DFT results

vacant O site in low-density amorphous InGaZnO4 (mass density 5.24 g/cm³) (realization no. 7 of the 168-atom cell) was studied in r2SCAN (remark: a learned potential made the glass; not checked against measurements; corrected for the glass's own relaxation; a lower path may be missing), where its macroscopic migration barrier, highest saddle on the easiest long-range path minus deepest-site energy, q = +2 equals 1.49 eV.